Computed values

Calculations on Mo-for-Si substitution at the Ru(0001)/Si-terminated CoSi2(111) CSL interface (on the Si site 2.5 Å from the interface, 1 solute atom per 0.86 nm², 7:13 surface cell match, 5.2° rotation, Ru strained by 2% and 2%) with DFT (r2SCAN) (remark: not checked against measurements; an idealized interface, with no sites tried inside the Ru) yield an energy of the segregated solute minus that of the solute on a substitutional site in bulk CoSi2 of 0.20 eV.